Crystal; Case; Method; Remark; Result
an isolated pair of neutral Zr and Ta atoms; lowest electronic state found, head-on collision, by centre-of-mass energy; scalar-relativistic r2SCAN; "not checked against measurements; r2SCAN's free Zr atom has a configuration that isn't the lowest in CCSD(T); lacks spin-orbit coupling, which matters here"; "distance of closest approach (at 1 eV) 1.754 Å; distance of closest approach (at 3 eV) 1.697 Å; distance of closest approach (at 10 eV) 1.574 Å; distance of closest approach (at 30 eV) 1.396 Å; distance of closest approach (at 100 eV) 1.159 Å"
free pair of neutral sodium and selenium atoms; screened-to-unscreened ratio of the internuclear potential, for the lowest state found; scalar-relativistic r2SCAN; not checked against measurements; "screening function (1.1 Å apart) 0.00805; screening function (1.2 Å apart) 0.00593; screening function (1.3 Å apart) 0.00441; screening function (1.4 Å apart) 0.00326; screening function (1.5 Å apart) 0.00233; screening function (1.6 Å apart) 0.00158"
F-atom loss on electron ionization of gaseous WOF2 (products: WOF⁺ + F + 2 e⁻); -; PBE0-D3(BJ)//ωB97X-D3(BJ); not checked against measurements; thermochemical threshold energy at 0 K 14.71 eV
wet-etch step in which aqueous HF2⁻ cleaves the SiC or SiCO model cluster Si(OH)3-CH2SiH3 at the Si-C bond; 1 further explicit water, etchant at 1 mol/L, associative path; LC-ωPBE-D3(BJ)/SMD//B3LYP-D4; "this method missed its lab check; with so few waters the separated reactants lie too high, so the etchant seems too reactive"; "Gibbs energy of the reactant complex relative to the separated reactants (25 °C) 13.8 kJ/mol; Gibbs energy of the first transition state relative to the separated reactants (Si-F forms, 25 °C) 62.3 kJ/mol; Gibbs energy of the intermediate relative to the separated reactants (adduct, 25 °C) 52.0 kJ/mol; Gibbs energy of the second transition state relative to the separated reactants (Si-C breaks and H transfer, 25 °C) 151.9 kJ/mol; Gibbs energy of the product complex relative to the separated reactants (25 °C) -62.2 kJ/mol"
a-InGaZnO (In:Ga:Zn = 4:2:3); "O atom (bonded to 1 In, 1 Ga and 1 Zn; 2.93 Å from the defect) at an O vacancy holding one H (charge -1; as H on metal; the missing O was bonded to 1 In, 1 Ga and 1 Zn; nearest metals Zn at 1.8 Å, In at 1.8 Å, In at 2.8 Å, In at 2.9 Å and Ga at 3.1 Å)"; DFT (r2SCAN); "such values missed their lab check; a learned potential made the glass; metals trap two of the electrons, and in HSE06 such forms are almost never as stable as charge +1"; "quadrupole coupling C_Q of ¹⁷O 5.94 MHz; field-gradient asymmetry η 0.63"
a free-standing (-111) film of 2 cation layers cut from monoclinic (P21/c) ZrO2; in-plane lattice relaxed, with areas as cut, bare; one-shot HSE06 on r2SCAN+rVV10 orbitals and geometries; "not checked against measurements; the k-mesh can miss a band edge"; electron affinity (from the bulk band edge, mean of both faces) 2.55 eV
free pair of neutral molybdenum and mercury atoms; lowest unrestricted SCF solution located; scalar-relativistic r2SCAN; -; net number of unpaired spins (2.8 Å apart) 6
Al(CH3)Br2* dissociation into AlBr2* and CH3* on Mo(111); -; RPBE//rev-vdW-DF2; this method puts whole depositions too far uphill; reaction energy (each species adsorbed separately) 0.10 eV